Calculated properties

| formula | space group | case | functional | remark | result | experimental value |
|---|---|---|---|---|---|---|
| bare NiAl(110) | - | Cl atom (bonded to Al, and to Al of the surface; one of 2 alike) of intact adsorbed AlMeCl2, coverage 1.08 per nm² | r2SCAN ΔSCF on r2SCAN+rVV10 geometries | its lab check passed, but had no case like this | E_B(Cl 2p3/2) (E_F = 0, calibrated to one experimental line) 198.87 eV | - |
| SiFI3/RhSi(011) (MnP-type, Si-terminated, axes b < a < c) | - | - | RPBE//rev-vdW-DF2 | the same calculation in rev-vdW-DF2 missed its lab check; some starts fell apart, so it may be short-lived | binding energy to the surface (negative if bound) 0.32 eV; formation energy (gas-phase reference states: HF, SiH4, HI, H2) -2.50 eV | - |
| a-Al2O3 (7.2 OH/nm²) | - | MoO2Cl2 adsorbed on a full inhibitor layer of pyridine (bound by pyridine → pyridine*; 0.9 per nm²), simulation cell cross-section 1.11 nm² | optB88-vdW//r2SCAN+rVV10 | not checked against measurements; one patch of a glass that a learned potential made; the slab has a lower form | energy change on adsorption of the intact molecule (negative if bound) -1.74 eV | - |
| Ru(0001) surface step EtC₅H₄(a) + O(a) → cyclo[C(CHCH3)CHCHCHCH](a) + OH(a) | - | - | harmonic transition-state theory on RPBE//rev-vdW-DF2 | - | lg(k_f/s⁻¹) at 200 °C, site-normalised, unit coverages -0.2; lg(k_f/s⁻¹) at 300 °C, site-normalised, unit coverages 2.1; lg(k_f/s⁻¹) at 400 °C, site-normalised, unit coverages 3.8; log10 of the backward rate constant in site⁻¹ s⁻¹ at 300 °C and unit coverages 3.7 | - |
| ZnO (wurtzite), Li content 25% and In content 25% of cation sites | - | 0 GPa, Zn24Li12In12O48 quasirandom supercell, single configuration | PBEsol | not checked against measurements; the gap is narrow, which makes responses unsure | k_t² 18.0 % | - |
| MgO | Fm-3m | B on Mg's site, charge 0, spin 1/2, about C3v symmetry | r2SCAN on HSE06 geometries | - | summed spin population Σρ(B) 0.66 electrons; summed spin population Σρ(Mg) 0.06 electrons; summed spin population Σρ(O) 0.28 electrons | - |
| α-cristobalite SiO2(101) with 4.9 single silanols per nm² | - | band of the bend of OH bonded to Mo and Si (one mode per cell) at the reacting site after the step Mo(CO)6 → Mo(CO)5* + CO, 1.6 nm² cell | PBEsol | not checked against measurements; the product may have lower forms | infrared band strength per cell for out-of-plane polarisation 43 km/mol | - |
| the gas-phase dissociative ionization e⁻ + NiCpH → NiH⁺ + Cp + 2 e⁻ | - | - | B2GP-PLYP-D3(BJ)//ωB97X-D3(BJ) | not checked against measurements | thermochemical reaction threshold ΔE(0 K) 11.27 eV | - |
| AlN (wurtzite), Mg content 16.7% and Ti content 16.7% of cation sites | - | zero external stress, single Al32Mg8Ti8N48 SQS cell, concerted ferroelectric switching via layered hexagonal geometry | r2SCAN+rVV10 | - | transition-state cell volume normalised by the number of cation sites 20.90 Å^3; c/a at the transition state 1.321; calculated bandgap energy (at the transition state) 1.05 eV | - |
| gas-phase dissociative ionization e⁻ + Sr(allyl)2 → Sr(allyl) + allyl⁺ + 2 e⁻ | - | - | B2GP-PLYP-D3(BJ)//ωB97X-D3(BJ) | not checked against measurements | thermochemical reaction threshold ΔE(0 K) 10.40 eV | - |
| aqueous reaction H2O + Si(OH)3(C(SiH3)3) → Si(OH)4 + SiH3(CH(SiH3)2) | - | in pure water, 1 M undissociated molecules, continuum solvation only | PBE0-D3(BJ)/SMD//B3LYP-D4 | checked against only a few measurements | Gibbs free energy of reaction at 25 °C -81.5 kJ mol⁻¹ | - |
| Ir on W's site in free-standing monolayer 2H-WS2 | - | - | HSE06 | - | favored charge state with the Fermi energy at the gap centre 0.00 e; most positive stable charge state 1 e; lower limit of the stable charge-state range -1 e | - |
| atomic Cl adsorbed on GaN(0001), with OH on three in four of the top Ga atoms and H2O on the rest | - | θ = 0.95 nm⁻² | r2SCAN+rVV10 | the slab has an unscreened polarization field; the surface is metastable, as it has a lower form | net atoms-in-molecules (Bader) charge on the adsorbate -0.30 e; change in vacuum level on adsorption 0.44 eV; absolute value of the Hirshfeld magnetic moment on the adsorbate 0.59 μ_B | - |
| FeB-type hafnium monosilicide | - | - | RPBE//rev-vdW-DF2 | - | formation energy per atom -0.78 eV atom⁻¹ | formation enthalpy -34 kcal/mol (298 K, listed as formation energy) |
| rupture of the Si–N linkage of Si(NH2)2(OH)–NHSiH3 (a molecular model of silicon nitride) by HF and H3O⁺ acting together in water | - | associative reaction path, 1 M etchant as a preformed complex, 3 added explicit waters | B3LYP-D4/C-PCM | this method missed its lab check; probably overstates the barrier, as another protonated group would leave first; ωB97M-V's Si-N barriers are far below those from measured etch rates | rise in G at 25 °C evaluated between the same two points as the ωB97M-V barrier 38.5 kJ mol⁻¹ | - |
| In1 Pd2 | Pnma, #62 | r2SCAN-optimized geometry with lattice parameters b < a < c | r2SCAN + SOC | - | specific Sharvin conductance, (111) plane 0.585 ×10¹⁵ S/m² | - |
| gas-phase dissociation Ru(dmae)⁻ → Ru⁻ + dmae | - | dmae: 2-dimethylaminoethoxo | ωB97M-V//ωB97X-D3(BJ) | not checked against measurements; an atom's spin-orbit lowering may be too small | ΔE of dissociation at 0 K 2.85 eV | - |
| Sr-substituted m-phase HfO2 (P21/c) with a Sr cation fraction of 3.12% and a compensating O-vacancy fraction of 1.56% | - | polar-phase (111) in-plane lattice, ε_∥ = +2%, this phase in its lowest-energy epitaxial orientation, single quasirandom Hf31SrO63 supercell | r2SCAN+rVV10 | - | unit-cell volume per cation site 33.41 Å^3; σ_∥ (mean in-plane stress, tensile positive) -2.4 GPa | - |
| HCOOH on the (110) surface of molybdenum precovered with 8.9 chlorine atoms per nm² | - | cell cross-section 1.12 nm^2 | optB88-vdW//rev-vdW-DF2 | the same calculation in rev-vdW-DF2 missed its lab check on clean surfaces | binding energy to the surface (negative if bound) -0.32 eV | - |
| bare W(110) | - | C atom (bonded to 2 H and 2 C) of intact adsorbed (2,4-dimethylpentadienyl)(ethylcyclopentadienyl)ruthenium, coverage 0.88 per nm² | PBEsol ΔSCF on r2SCAN+rVV10 geometries | not checked against measurements; partly dissociated, with a bond stretched by over 18% | core-level C 1s binding-energy shift (relative to C bonded to 2 H and 2 C in gaseous Ru(EtCp)(dmpd), after adding the adsorbate-free surface's work function) -0.60 eV | - |
| amorphous InGaZnO_x (In/Ga/Zn molar ratio 3/2/1) | - | In atom (neighbours O at 2.05, 2.05, 2.10, 2.10 and 2.50 Å; nearest metal Ga at 3.00 Å; 3.97 Å from the defect) at an O vacancy (charge +1; the missing O was bonded to 3 In and 1 Ga; nearest metals Ga at 1.5 Å, In at 1.9 Å, In at 2.3 Å, In at 2.9 Å and Ga at 3.7 Å) | r2SCAN | a learned potential made the glass; this form is never the stable one in HSE06 | atomic s spin population ρ_s in the PAW sphere 0.003 electrons; p contribution to the atom's net spin in its projector augmented-wave (PAW) sphere 0.003 electrons; d component of the site-projected spin magnetisation (PAW sphere) 0.002 electrons | - |
| hydroxylated monoclinic ZrO2(-111), with 4.5 bridging OH per nm² | - | reaction SiMe3(NMe2) → SiMe3* + NMe2* (SiMe3(NMe2) = (dimethylamino)trimethylsilane), 1.33 nm² cell | optB88-vdW//r2SCAN+rVV10 | not checked against measurements | reaction energy to the adsorbed products relative to the separated reactants (annealed surface) -0.83 eV | - |
| amorphous InGaZnO_x (In/Ga/Zn molar ratio 1/1/2) | - | Ga atom (bonded to 4 O; 3.71 Å from the defect) at an O vacancy holding one H (charge -1; as H on metal; the missing O was bonded to 1 In, 1 Ga and 2 Zn; nearest metals Zn at 2.1 Å, In at 2.3 Å, Zn at 2.3 Å, Ga at 2.5 Å and Ga at 3.4 Å) | HSE06 on r2SCAN geometries | such values missed their lab check; a learned potential made the glass; metals trap two of the electrons, and in HSE06 such forms are almost never as stable as charge +1; includes a lasting rearrangement of the glass | nuclear quadrupole coupling constant C_Q of ⁷¹Ga 8.6 MHz | - |
| silver (100) surface, bare before adsorption, with 6.0 × 10¹⁴ Br atoms/cm² adsorbed | - | reaction Br(g) → Br(surface), 1.33 nm^2 surface supercell | RPBE//r2SCAN+rVV10 | r2SCAN+rVV10 missed its lab check | avg. reaction energy, zero to current coverage -2.31 eV | - |
| clean (100) surface of Si0.5Ge0.5 with p(2×2) ordering of buckled dimers | - | reaction Ge2H6 → GeH2* + H* + GeH3* (in which further bonds part too), simulation cell cross-section 1.22 nm² | rev-vdW-DF2//r2SCAN+rVV10 | r2SCAN+rVV10 missed its lab check on barriers; a lower path may exist; one random arrangement of the alloy | energy barrier with respect to the adsorbed state 0.65 eV; transition-state energy relative to the separated reactants 0.06 eV | - |
| the aqueous equilibrium [Cu(C5H7O2)(H2O)4]⁺ ⇌ [Cu(C5H7O2)(OH)(H2O)3] + H⁺ | - | ligand, in any protonation state: acetylacetonate | r2SCAN-D4/SMD//B3LYP-D4 with 12 explicit outer waters | the same calculation in ωB97M-V/SMD missed its lab check; the method's mean absolute error on like measurements is 2.6 log units | acid dissociation constant (pKa) at 25 °C 5.1 | - |
| neon–cobalt neutral-atom pair in isolation | - | lowest-energy electronic solution found, interaction potential in units of the bare nucleus–nucleus Coulomb energy | scalar-relativistic r2SCAN | not checked against measurements; r2SCAN's free Co atom has a configuration that isn't the lowest in CCSD(T) | interatomic screening function at 2.2 Å separation 0.000105; interatomic screening function at 2.4 Å separation 5.47e-05; interatomic screening function at 2.6 Å separation 2.71e-05 | - |
| solid SnCl2 | - | chain structure, space group Pnma, 4 formula units per primitive cell | rev-vdW-DF2 | - | density 4.021 g cm⁻³; smallest lattice constant 4.382 angstrom; intermediate lattice parameter 7.736 angstrom; maximum cell length 9.241 angstrom | - |
| AlN (wurtzite), Ca content 16.7% and Si content 16.7% of cation sites | - | (0001) film, 0% epitaxial strain, one Al32Ca8Si8N48 SQS supercell, single-domain state | r2SCAN+rVV10 | not checked against measurements | stiffness matrix element C11 314 GPa; stiffness matrix element C12 130 GPa; stiffness matrix element C13 101 GPa; stiffness matrix element C33 297 GPa; stiffness matrix element C44 93 GPa | - |
| layered hexagonal (held flat) GaN with In on 33.3% of the cation sites | - | clamped to the wurtzite phase's (0001) plane at +1% biaxial strain, one quasi-random Ga32In16N48 cell | LDA | not checked against measurements | energy relative to the wurtzite film 475.3 meV per formula unit | - |
| (111)-oriented silicon in which every top surface atom carries one H atom | - | etch step (*Si)GeF3 + HF(g) → *SiH + GeF4(g) (HF breaking the last Ge-Si back bond), supercell cross-section 1.15 nm² | rev-vdW-DF2//r2SCAN+rVV10 | r2SCAN+rVV10 missed its lab check on barriers; a lower path may exist | reaction barrier measured from the adsorbed initial state 2.01 eV; transition-state energy relative to the separated reactants 1.68 eV; energy barrier for the back reaction from the adsorbed product complex 1.38 eV | - |
| the gas-phase dissociative electron attachment e⁻ + Ru(allyl)I(CO)3 → RuI(CO)3 + allyl⁻ | - | - | r2SCAN-D4//ωB97X-D3(BJ) | not checked against measurements | thermochemical reaction threshold ΔE(0 K) 2.06 eV | - |